DFT-r2SCAN gives VPbS2 [P6_3/mmc, No. 194] a lattice constant a of 3.277 Å, a lattice constant c of 17.36 Å, a density of 6.628 g/cm³, a mean distance to the nearest neighbour of 2.504 Å, a shortest distance from Pb to its first shell of neighbours of 2.922 Å and a longest distance from Pb to its first shell of neighbours of 3.277 Å.